PBEsol ΔSCF on r²SCAN+rVV10 geometries run on Rh(111) (clean surface), surface Rh atom (bonded to 9 Rh, and to C of the adsorbate; 0.1 Å above the adsorbate-free surface's top heavy atom; one of 5 alike) beside intact adsorbed dicobalt hexacarbonyl tert-butylacetylene, coverage 1.01 per nm² (remark: its lab check passed, but had no case like this; partly dissociated, with a bond stretched by over 18%; at best metastable, as a reacted form is lower) finished: BE(Rh 3d5/2) relative to the Fermi edge with single-line experimental calibration = 307.20 eV, EB(Rh 3d5/2) − EB(substrate Rh 3d5/2) = -0.02 eV